Simulation summary

triclinic C10H4Cl5NO2S (space group P-1) (under uniaxial strain of -3% in the [001] direction, other dimensions fixed) was studied in HSE06+D3(BJ), where its computed band gap equals 3.2 eV. CuNCO (space group Cm) (+2.4% uniaxial strain along [010]) was studied in r2SCAN+rVV10, where its energy relative to the unstrained cell equals 0.653 meV/atom and its uniaxial stress, positive in tension equals 0.657 GPa. HgGeBi2 (space group I-42d) (+1.6% uniaxial strain along [110], other dimensions held) was studied in DFT-PBEsol, where its computed band gap equals 0.0 eV. rhombohedral tantalum dioxide (space group R-3m) was studied in DFT (LDA), where its density of states within about 0.2 eV of the Fermi level equals 0.799 states/eV per atom. Within PET-MAD-S 1.6 (machine-learned potential), monoclinic TlSeS (space group P21/c) is found to have a volume of 29 Å³ per atom. Within DFT-r2SCAN, Ni2AuZn (space group P4/mmm) is found to have a volume of 13 Å³ per atom. orthorhombic BiSn2AsSe5 (space group Cmc21) was studied in PET-OMAD-S (machine-learned potential), where its lowest optical phonon at the zone centre (negative if imaginary) equals -56.17 cm⁻¹. Within DFT (LDA), B8 beryllium telluride is found to have a density of states within about 0.2 eV of the Fermi level of 0.163 states/eV per atom and a mean Fermi velocity of 5.338 10⁵ m/s.